Rh(211) with adsorbed CH3C(O)2CC(CH2)O; rev-vdW-DF2; minimum bond length from adsorbed-species carbon to surface rhodium 2.04 Å; minimum bond length from adsorbed-species oxygen to surface rhodium 2.02 Å; length of the longest C-C bond within the adsorbed species 1.55 Å; maximum C–O bond distance in the adsorbate 1.46 Å